At the TASK level, Ge on Si's site near the interface of SiO2 on Si0.75Ge0.25(110) strained to Si (site in the amorphous SiO2 film, 5.0 Å off interface 1, CN = 4 (O)) (remark: one site in one model; shallow levels aren't counted) shows a stable charge across the gap of Si0.75Ge0.25 of 0.00 e.